First-principles data

At the r2SCAN meta-GGA level, MgTlBiCl6 (#149) (+2.4% (11-20) biaxial strain) shows a lowest q = 0 optical phonon frequency ν_opt (minus sign if imaginary) of 31.46 cm-1, an ε_∞ (isotropic average) of 3.208 and a directionally averaged long-wavelength refractive index of 1.791.